First-principles data

DFT-r2SCAN run on KLiYF5 in P21/c, at 300 K finished: frequency below which phonons contribute 50% of κ_L in 100 nm grains = 58 cm-1, frequency below which phonons contribute 90% of κ_L in 100 nm grains = 194 cm-1
DFT-r2SCAN run on CuCo4InSe8 in F-43m, no. 216, at T = 600 K finished: frequency below which phonons contribute 50% of κ_L in 100 nm grains = 56 cm-1, frequency below which phonons contribute 90% of κ_L in 100 nm grains = 127 cm-1
DFT-r2SCAN run on Mg2ZnBN3 in P63/mmc, no. 194, at T = 300 K finished: frequency below which phonons contribute 50% of κ_L in 100 nm grains = 172 cm-1, frequency below which phonons contribute 90% of κ_L in 100 nm grains = 289 cm-1
r²SCAN+rVV10 run on PtSeS in P21/m, at 600 K finished: frequency below which phonons contribute 50% of κ_L in 100 nm grains = 81 cm-1, frequency below which phonons contribute 90% of κ_L in 100 nm grains = 136 cm-1
DFT-r2SCAN run on double perovskite Sr2NdTaO6, at T = 300 K finished: frequency below which phonons contribute 50% of κ_L in 100 nm grains = 66 cm-1, frequency below which phonons contribute 90% of κ_L in 100 nm grains = 291 cm-1
DFT-r2SCAN run on Sc2Se3 in C2/c, at 600 K finished: frequency below which phonons contribute 50% of κ_L in 100 nm grains = 57 cm-1, frequency below which phonons contribute 90% of κ_L in 100 nm grains = 156 cm-1
DFT-r2SCAN run on FePdOTe in P4/nmm, no. 129, at T = 300 K finished: frequency below which phonons contribute 50% of κ_L in 100 nm grains = 80 cm-1, frequency below which phonons contribute 90% of κ_L in 100 nm grains = 264 cm-1
DFT-r2SCAN run on TiMnCoSi in F-43m, no. 216, at T = 300 K finished: frequency below which phonons contribute 50% of κ_L in 100 nm grains = 207 cm-1, frequency below which phonons contribute 90% of κ_L in 100 nm grains = 309 cm-1
DFT-r2SCAN run on MgHfN2 in R-3m, no. 166, at T = 300 K finished: frequency below which phonons contribute 50% of κ_L in 100 nm grains = 137 cm-1, frequency below which phonons contribute 90% of κ_L in 100 nm grains = 302 cm-1
r²SCAN+U run on KMnPO3F3 in P21/c, no. 14, at T = 300 K finished: frequency below which phonons contribute 50% of κ_L in 100 nm grains = 55 cm-1, frequency below which phonons contribute 90% of κ_L in 100 nm grains = 336 cm-1
DFT-r2SCAN run on Cd4Be3Si3O12Te in P-43n, at 600 K finished: frequency below which phonons contribute 50% of κ_L in 100 nm grains = 45 cm-1, frequency below which phonons contribute 90% of κ_L in 100 nm grains = 396 cm-1
DFT-r2SCAN run on CuAlSeS in Cc, at 600 K finished: frequency below which phonons contribute 50% of κ_L in 100 nm grains = 43 cm-1, frequency below which phonons contribute 90% of κ_L in 100 nm grains = 116 cm-1
DFT-r2SCAN run on pyrite-type PdN2 in Pa-3, at 600 K finished: frequency below which phonons contribute 50% of κ_L in 100 nm grains = 96 cm-1, frequency below which phonons contribute 90% of κ_L in 100 nm grains = 144 cm-1
r²SCAN+rVV10 run on Ba2YScS5 in Cmc21, no. 36, at T = 300 K finished: frequency below which phonons contribute 50% of κ_L in 100 nm grains = 55 cm-1, frequency below which phonons contribute 90% of κ_L in 100 nm grains = 261 cm-1
DFT-r2SCAN run on SrBOF3 in P21/c, at 600 K finished: frequency below which phonons contribute 50% of κ_L in 100 nm grains = 153 cm-1, frequency below which phonons contribute 90% of κ_L in 100 nm grains = 884 cm-1
r²SCAN+rVV10 run on CsGdS2 in R-3m, at 300 K finished: frequency below which phonons contribute 50% of κ_L in 100 nm grains = 58 cm-1, frequency below which phonons contribute 90% of κ_L in 100 nm grains = 115 cm-1
DFT-r2SCAN run on magnesium monoxide in P63mc, no. 186, at T = 600 K finished: frequency below which phonons contribute 50% of κ_L in 100 nm grains = 213 cm-1, frequency below which phonons contribute 90% of κ_L in 100 nm grains = 403 cm-1
DFT-r2SCAN run on RbZn4P3 in P4/mmm, no. 123, at T = 300 K finished: frequency below which phonons contribute 50% of κ_L in 100 nm grains = 58 cm-1, frequency below which phonons contribute 90% of κ_L in 100 nm grains = 156 cm-1
DFT-r2SCAN run on lanthanum pentaphosphide in P21/m, no. 11, at T = 300 K finished: frequency below which phonons contribute 50% of κ_L in 100 nm grains = 67 cm-1, frequency below which phonons contribute 90% of κ_L in 100 nm grains = 171 cm-1
DFT-r2SCAN run on La2SnS5 in Pbam, no. 55, at T = 300 K finished: frequency below which phonons contribute 50% of κ_L in 100 nm grains = 72 cm-1, frequency below which phonons contribute 90% of κ_L in 100 nm grains = 167 cm-1
r²SCAN+U run on zincochromite (zinc chromite), at T = 600 K finished: frequency below which phonons contribute 50% of κ_L in 100 nm grains = 112 cm-1, frequency below which phonons contribute 90% of κ_L in 100 nm grains = 274 cm-1
DFT-r2SCAN run on SmPS in Pnma, no. 62, at T = 300 K finished: frequency below which phonons contribute 50% of κ_L in 100 nm grains = 78 cm-1, frequency below which phonons contribute 90% of κ_L in 100 nm grains = 172 cm-1
r²SCAN+rVV10 run on Ti(IO3)4 in P-1, at 300 K finished: frequency below which phonons contribute 50% of κ_L in 100 nm grains = 59 cm-1, frequency below which phonons contribute 90% of κ_L in 100 nm grains = 333 cm-1
DFT-r2SCAN run on Mg2GaCr3S8 in R-3m, no. 166, at T = 600 K finished: frequency below which phonons contribute 50% of κ_L in 100 nm grains = 71 cm-1, frequency below which phonons contribute 90% of κ_L in 100 nm grains = 212 cm-1